{"compound": "(0001) LaF3", "system": "ligand transfer F* + B(NMe2)3 → NMe2* + BF(NMe2)2, which hands NMe2 to a top La atom (originally bonded to 9 F), 1.33 nm² cell", "method": "r²SCAN+rVV10", "remark": "other bonds change too", "length of the N–La bond formed in the reaction, in the product geometry [angstrom]": 2.51}